Computed values

* bilayer of SnSSe (S-Sn-Se from the bottom) on ZrSe2 in AbC CaB stacking, sites labeled bottom to top, uppercase for anions and lowercase for cations, strained to the same lattice parameter: optB86b-vdW (remark: not checked against measurements; rough, as the gap is nearly or fully closed; sensitive to the choice of valence shells) bilayer energy minus that of the AbC AbC stacking sequence 97.75 meV per unit cell, interlayer separation measured between the facing planes of atoms 3.612 Å
* HfSe2 with a parallel MgBr2 layer on top in AbC CaB stacking, sites labeled bottom to top, uppercase for anions and lowercase for cations, strained to the same lattice parameter: rev-vdW-DF2 (remark: not checked against measurements; sensitive to the choice of valence shells) bilayer energy minus that of the AbC AbC stacking sequence 62.88 meV per unit cell, interlayer separation measured between the facing planes of atoms 3.753 Å
* parallel bilayer of CdI2-type ZnBr2 on HfSe2 with its upper layer shifted 5/6 of the cell's long diagonal from AbC CaB stacking, sites lettered from the bottom, anions upper-case, strained to a shared lattice, AbC AbC at 1/3: r2SCAN+rVV10 (remark: not checked against measurements) bilayer energy minus that of the AbC AbC stacking sequence 41.95 meV per unit cell, interlayer separation measured between the facing planes of atoms 3.572 Å, electrostatic potential jump from the vacuum below to the vacuum above 83.6 mV
* parallel bilayer of CdI2-type PbBr2 in AbC CaB stacking, site letters run upward through the stack, cations lowercase and anions uppercase: rev-vdW-DF2 (remark: not checked against measurements; sensitive to the choice of valence shells) bilayer energy minus that of the AbC AbC stacking sequence 77.49 meV per unit cell, interlayer separation measured between the facing planes of atoms 3.790 Å